Task: estimate the PET-OMat-S (machine-learned potential) result for Sn3CdPbTe5 (No. 8) (remark: doubtful: the cell and its end members may not have kept one structure).
Answer: energy of mixing from PbSn4Te5 and PbCd4Te5 in the I4/m structure -1.391 meV/atom